First-principles data

Q: What does r2SCAN give for the (111) surface of Bi2MnScO6 [C2/c]?
A: The γ$_{surf}$ is 0.80 J/m².

Q: What does r2SCAN give for Mn2RhPb [I-4m2]?
A: The formation energy is -0.11 eV per atom.

Q: What does r2SCAN+rVV10 give for Sb1 Se1 Si1 [C2/m]?
A: The formation energy is -0.16 eV per atom.

Task: estimate the r2SCAN+rVV10 result for MgHg2CdTe4 [I-42m].
Answer: G-modulus 13 GPa and modulus of elasticity 35.7 GPa